Computed values

At the r2SCAN meta-GGA level, the H-decorated V_C near the SiO2/polar-face 4H-SiC interface (in the 4H-SiC, 3.8 Å away from interface 1 with SiO2, Si face (0001)) (remark: one site in one model; the same calculation in HSE06 missed its lab check) shows an E_t − E_v (+3/+1), 4H-SiC of 0.22 eV and an E_t − E_v (+1/0), 4H-SiC of 1.51 eV.